With DFT (r2SCAN), we obtain for Y3MnSi5 (space group P-62m) a total magnetic moment per atom of 0.32 μB per atom.

With DFT (r2SCAN), we obtain for ThRu2B2(011) surface (space group Fddd) a work function of 2.96 eV.

Experimentally, PbI2 (CdI2 type, P-3m1) has a bulk modulus of 15.44 GPa (298 K, adiabatic, Hill average of single-crystal elastic constants, Brillouin scattering). With r2SCAN+rVV10, we obtain for PbI2 (space group Pnnm) a bulk modulus B_0 of 21 GPa.

Calculations on Li on Mg's site in CuMgZnAlSe4 (space group I-4) with a hydrogen-like model (on r2SCAN's band mass) (remark: a hydrogen-like estimate) yield an acceptor charge transition level referenced to the VBM of 0.19 eV and a min(E_T − E_V, E_C − E_T) for the deepest defect level of 0.19 eV.

Calculations on MgSn2(BO3)2(CO3)2 (space group R-3) with r2SCAN+rVV10 yield a ΔE_f of -2.07 eV/atom.

With DFT (r2SCAN), we obtain for ZrAuGa (space group P-6m2) a ΔE_f of -0.68 eV/atom.

Calculations on Ag2HgGeTe4(213) surface (space group I-4) with r2SCAN+rVV10 (remark: may be polar) yield a surface energy γ of 0.43 J/m².

With hybrid DFT (HSE06), we obtain for Ru2AsP (space group P2_1/m) a computed bandgap energy of 0.00 eV.

With DFT (r2SCAN), we obtain for CoRhGa2 (space group P4/mmm) a rigidity modulus of 90 GPa and a modulus of elasticity in tension of 234 GPa.

Calculations on AlZr2O4(AsO4) (space group I-4) with DFT (r2SCAN) yield a ΔE_f of -2.93 eV/atom.

With DFT (r2SCAN), we obtain for the (001) surface of LiAgZn4Al2O8 (space group P21) a surface energy γ of 1.02 J/m².

Calculations on PbCu16Zn8Si7Te32(111) surface (space group P-42m) with DFT (r2SCAN) yield a surface energy γ of 0.42 J/m².

With DFT (r2SCAN), we obtain for MnReO5 (space group P-1) an elongation of the Wulff polyhedron of 1.42, a flatness of the Wulff construction of 1.79, an area fraction of the dominant facet family in the Wulff shape of 45 %, a weighted surface energy γ̄ (Wulff shape) of 0.35 J/m², a ΔE_f (5 nm particle) of -1.775 eV/atom and a Wulff crystal sphericity of 0.78.

With DFT (r2SCAN), we obtain for HfNiSb (space group P6_3/mmc) (no spin) a volume of 18.5 Å³/atom.

Calculations on the (100) surface of CuSiO3 (space group P2/m) with r2SCAN+U yield a VBM depth below vacuum of 6.72 eV.

With r2SCAN+D4, we obtain for Bi4NbO7Cl3 (space group Cm) a rigidity modulus of 31 GPa and a modulus of elasticity in tension of 80 GPa.